Simulation summary

- ordered TiRu₂Sn₀.₅Si₀.₅ (space group P4/mmm): DFT (r2SCAN) formation energy from the elements -0.8 eV atom⁻¹
- Na2Sn3ON2 (space group Cm): r2SCAN+rVV10 formation energy from the elements -0.4 eV atom⁻¹
- CaTa2O6 (space group Pmc21): DFT (r2SCAN) formation energy from the elements -3.3 eV atom⁻¹
- Ni₃PdAu₂ (space group C2/m): DFT (r2SCAN) formation energy from the elements 0.1 eV atom⁻¹
- La₄Y₂Cu₃P₃O₆ (space group Cmcm): DFT (r2SCAN) formation energy from the elements -2.6 eV atom⁻¹
- Ta₃ReSb₁₂O₃₂ (space group P1): DFT (r2SCAN) formation energy from the elements -1.8 eV atom⁻¹
- Ba₃Ir₂O₉ (space group P3̄m1): hybrid DFT (HSE06) formation energy from the elements -1.7 eV atom⁻¹
- KMnS₂ (space group P1̄): DFT (r2SCAN) formation energy from the elements -1.2 eV atom⁻¹
- LiB3N (space group P21/c): DFT (r2SCAN) formation energy from the elements -0.4 eV atom⁻¹
- CeSi2 (space group I41/amd), no spin: DFT (r2SCAN) formation energy from the elements -0.7 eV atom⁻¹; vs experimental value: CeSi2 (I41/amd): formation enthalpy -50 kcal/mol, or -0.723 eV/atom (298 K)
- Nb₆AgBi (space group Cmcm): DFT (r2SCAN) formation energy from the elements 0.0 eV atom⁻¹
- Ti₃PtC₂ (space group P6₃/mmc): DFT (r2SCAN) formation energy from the elements -1.0 eV atom⁻¹
- KSr₁₅MgAl₇Nb₈O₄₈ (space group R3m): DFT (r2SCAN) formation energy from the elements -3.2 eV atom⁻¹
- BiP₅ (space group R3): DFT (r2SCAN) formation energy from the elements 0.0 eV atom⁻¹
- YNb₃O₆ (space group R3̄): DFT (r2SCAN) formation energy from the elements -2.9 eV atom⁻¹
- ScVO4 (space group P2/c): r2SCAN+U formation energy from the elements -3.0 eV atom⁻¹
- CsSc4Se6 (space group P2/m): DFT (PBEsol) formation energy from the elements -1.7 eV atom⁻¹
- Cd₂Sb₂Se₃S₂ (space group P6₃mc): r2SCAN+rVV10 formation energy from the elements -0.4 eV atom⁻¹
- GdInTeO₆ (space group P321): BEEF-vdW formation energy from the elements -1.9 eV atom⁻¹
- Sn3O4 (space group P42/mbc): hybrid DFT (HSE06) formation energy from the elements -1.4 eV atom⁻¹
- ordered Cd₀.₅Zn₀.₅P₂ (space group C222₁): r2SCAN+rVV10 formation energy from the elements -0.2 eV atom⁻¹
- B5C2N5 (space group Pmma): DFT (r2SCAN) formation energy from the elements -1.1 eV atom⁻¹
- Ac₁₁Cr₄ThN₂₀ (space group P4): DFT (r2SCAN) formation energy from the elements -1.3 eV atom⁻¹
- TiNb₇N₁₂ (space group Pm): DFT (r2SCAN) formation energy from the elements -1.2 eV atom⁻¹